First-principles data

Q: What does r²SCAN on HSE06 geometries give for Rh on Al's site in alpha-Al2O3 (space group R-3c) (charge +1, spin 1/2, about C1 symmetry, nucleus: Al with 6 O at 1.83 to 2.01 Å, 2.84 Å from the atom with the most spin) (remark: the isotropic part lacks core polarization)?
A: The ²⁷Al Fermi contact coupling A_iso is 5.30 MHz and the ²⁷Al dipolar hyperfine coupling b (A∥ = a_iso + 2b) is 1.04 MHz.

Q: What does PBEsol on HSE06 geometries give for C on N's site next to Ti on Al's site in wurtzite AlN (space group P63mc) (charge -1, spin 1/2, about Cs symmetry, nucleus: Al with 3 N at 1.91 to 1.92 Å and 1 C at 1.92 Å, 3.0 Å from the atom with the most spin) (remark: the isotropic part lacks core polarization)?
A: The ²⁷Al Fermi contact coupling A_iso is -4.70 MHz and the ²⁷Al dipolar hyperfine coupling b (A∥ = a_iso + 2b) is 0.46 MHz.